Computed values

yttrium oxytungstate (P2₁2₁2₁, No. 19), (112) surface by HSE06, as a correction to r2SCAN (remark: from the mean of two faces 0.5 eV apart; about 0.4 eV less on a face of like energy) -> electron affinity by HSE06 2.97 eV, ionisation energy by HSE06 8.07 eV
PbMgO3 (R-3) by r2SCAN -> shear modulus 66 GPa, Young's modulus 171 GPa
WMn₃Si₄ (R3, No. 146) by r2SCAN -> largest atomic moment 2.52 μB, magnetisation 0.82 T, size of the spin polarisation at Fermi level 6 %, lead of parallel spins over the best other order 32 meV per magnetic atom
BaSc₂Hf₂N₅ (R3̄m, No. 166) by r2SCAN -> formation energy -1.88 eV per atom